First-principles data

## hydroxyl-covered wurtzite-type ZnO(0001) bearing 5.6 bridge-bonded OH groups per square nanometer, Mo atom (in ClMoO2; bonded to 2 O and Cl, and to 2 O of the surface) of the adsorbed product of the step O-H* + MoO2Cl2 → O-MoO2Cl* + HCl, coverage 0.92 × 10¹⁴ cm⁻²
r2SCAN on r2SCAN+rVV10 geometries results
remark: the slab has an unscreened polarization field; the product may have lower forms; less sure, as electrons probably drifted into a level that the hole pulls down
Bader charge on core-ionised Mo, counting the hole's positive charge: 2.33 e
number of electrons gained by the adsorbate on core-hole formation from Bader analysis, which overestimates the charge transfer: 0.69

## CaSb2 (No. 11), DFT-r2SCAN optimised structure, b0 < a0 < c0
PBEsol + Boltzmann transport with a constant mean free path results
remark: the same calculation in r2SCAN missed its lab check; without dispersion, so weakly bound layers or chains may lie too far apart; so anisotropic that a polycrystal's value can lie far from the mean
apparent carrier concentration from the magnitude of the mean Hall coefficient at 295 K: 0.727 ×10²² cm⁻³
Hall mobility per nanometre of carrier mean free path (T = 295 K): 1.73 cm²/Vs

## Cu2ScSi2 (No. 139), r2SCAN-optimized geometry
r2SCAN + Boltzmann transport with a constant mean free path results
remark: not checked against measurements
transverse ordinary magnetoresistance Δρ/ρ0 (three-axis mean, B × mean free path = 100 T·nm): 0.42 %
transverse ordinary magnetoresistance Δρ/ρ0 (three-axis mean, B × mean free path = 1000 T·nm): 19 %
orbital Δρ/ρ (B ∥ I, three-axis average, Bℓ = 100 T nm): 0.16 %
orbital Δρ/ρ (B ∥ I, three-axis average, Bℓ = 1000 T nm): 8.6 %

## a shorted capacitor of tetragonal (P4mm) KNbO3 (001) between Au(001) electrodes, 17 cation planes thick, ending in KO, fcc Au strained to fit the film, abrupt single-domain model
r2SCAN+rVV10 results
remark: not checked against measurements
out-of-plane lattice strain in the center of the film relative to bulk under the same in-plane strain: -0.6 %
bulk ⟨Δz⟩ (mean out-of-plane polar cation–anion offset): 0.14 angstrom

## the bcc W(110) / 4 atomic planes of bcc Mo(110) / bcc W(110) junction, listed from the bottom up, strained by up to 0.4%, close-packed rows parallel
PBEsol + Landauer transport results
remark: the same calculation in r2SCAN missed its lab check on sharp joins of pure metals; an idealized interface
areal resistance: 0.176 fΩ m²
mean electron reflectance: 13.7 %
specific Landauer conductance (per unit area): 0.7792 ×10¹⁵ S/m²

## oxygen vacancy near the a-Al2O3/a-InGaZn4O7 interface, 5.1 Å into the amorphous Al2O3 from interface 2, total charge +2, reaction: H in the O vacancy + H on a nearby anion → the vacancy + H2
r²SCAN results
remark: one path at one site in one model; may include a change elsewhere in the stack; only H's modes are counted; not checked against measurements
zero-point energy of the transition state minus that of the reactant state, with hydrogen: -0.134 eV
zero-point correction to the forward migration or reaction barrier for ²H: -0.095 eV
zero-point contribution to the barrier of the back reaction with hydrogen: -0.002 eV
zero-point vibrational energy correction to the reverse activation barrier, deuterium isotope: -0.002 eV
ΔE_ZPE (reaction, H): -0.132 eV
ZPE correction to the reaction energy (D): -0.093 eV

## dissociation of adsorbed CH2CH into adsorbed C2H2 and adsorbed H on the Si-terminated (021) surface of C49-TiSi2 (indexed with a < c < b)
optB88-vdW//rev-vdW-DF2 results
remark: the same calculation in rev-vdW-DF2 missed its lab check
intrinsic activation energy of the surface step, from the adsorbed reactant: 0.84 eV

## Rh(C2H5)F2(ads) → RhF2(ads) + C2H5(ads) on mixed-terminated (Al/Rh) RhAl(110)
RPBE//rev-vdW-DF2 results
intrinsic activation energy of the surface step, from the adsorbed reactant: 1.45 eV

## α-cristobalite SiO2(101) with single silanols (one OH per surface Si) at 4.9 per nm², reaction O-TaCl4* + BEt3 → O-TaEtCl3* + BEt2Cl (ligand swap with a co-reactant; following O-H* + TaCl5 → O-TaCl4* + HCl; the grafted Ta is bonded to one O and one OH of the surface), lateral cell area of 1.63 nm²
RPBE//r2SCAN+rVV10 results
remark: not checked against measurements
reactant adsorption energy (negative if bound): 0.46 eV
energy of the separated products relative to the separated reactants: 0.21 eV
best-site reaction energy including product desorption, from separated reactants to separated products (best of the sites found): 0.33 eV
reaction energy from separated reactants to adsorbed products, before desorption: 0.88 eV
energy cost of desorbing the gaseous product from the surface: -0.68 eV

## MoCl4 on the (110) surface of molybdenum precovered with 23.2 boron atoms per nm², lateral cell area: 1.12 nm²
optB88-vdW//rev-vdW-DF2 results
remark: the same calculation in rev-vdW-DF2 missed its lab check on clean surfaces; an adsorbed state may be short-lived; it may split as it lands
change in adsorption energy relative to the clean surface (positive = weaker binding): 2.01 eV

## HfO2:Ca (Pca2₁, 3.12% cation-site substitution, 1.56% of O sites vacant for charge balance), (111) film, +3% biaxial strain, Hf31CaO63 SQS cell, homogeneous polarization switching via Pbcm with O crossing the cation planes
r2SCAN+rVV10 results
volume per cation at the transition state: 33.89 Å^3
calculated electronic band gap (at the transition state): 4.03 eV

## bare Mo(110) versus amorphous SiO2 with 4.1 OH per nm², initial uptake of trimethylindium after the inhibitor aniline (100 Pa; a full layer wherever it stays), precursor at 10 Pa
transition-state theory on rev-vdW-DF2//r2SCAN+rVV10 (no better than guessing on published processes) results
remark: this method missed its lab check on sticking probabilities; first steps on ideal surfaces, not a film's selectivity; one patch of a glass that a learned potential made; the slab has a lower form; this approach missed its lab check on selectivity
log10 uptake rate on Mo(110) minus log10 uptake rate on SiO2 at 150 °C: -14.5
log10 uptake rate on Mo(110) minus log10 uptake rate on SiO2 at 250 °C: -12.3
log10 uptake rate on Mo(110) minus log10 uptake rate on SiO2 at 350 °C: -10.5